First-principles data

Task: estimate the r2SCAN ΔSCF on r2SCAN+rVV10 geometries result for a surface Zr atom (bonded to H and 6 O; 0.8 Å below the adsorbate-free surface's top heavy atom) beside reacted SiH4 (split into SiH3 (on O) and H (on Zr)) on bare monoclinic ZrO2(-111) (coverage 0.75 per nm²) (remark: its lab check passed, but had no case like this; other products may be lower; less sure for a transition metal in a compound).
Answer: Zr 3d5/2 relative binding energy (substrate line set to zero) -0.53 eV, initial-state component of the Zr 3d5/2 binding energy shift with respect to the substrate line -0.58 eV and Zr 3d5/2 core-level shift from the substrate line (final-state part only) 0.05 eV